Calculated properties

Formula	Symmetry	Case	Method	Result
magnesium sulphate	Cmcm	-0.5% biaxial strain in the (001) plane	rev-vdW-DF2	calculated energy band gap 5.78 eV
Ba2CuTeO6	I4/m	on the lattice of Sr2CuTeO6	PBE	maximum local spin moment 0.750 Bohr magnetons
CuCr2S2Te2	Cm	-	MACE-MPA-0 (machine-learned potential)	heat of formation -0.39 eV atom⁻¹
AlSn	P-6m2	-	PBE	average DOS within approximately ±0.2 eV of the Fermi level 0.407 states/eV per atom; modulus of rigidity (Hill average) 17.35 GPa; Hill-averaged Young's modulus 46.42 GPa; Poisson's ratio (Voigt–Reuss–Hill average) 0.338; isotropic aggregate VP 3.860 km/s; transverse wave speed cT in a polycrystalline solid 1.908 km/s